DFT results

compound	theory	d_min(adatom–V) at the lowest-energy adsorption site [Å]	vertical distance above the outermost atom of the clean surface, at the minimum-energy site [Å]	Bader charge q in the most favorable site [e]	absolute Hirshfeld spin moment of the adatom at its most stable site [μ_B]
fluorine adatom on vanadium (110)	DFT (PBEsol)	2.04	1.35	-0.76	0.00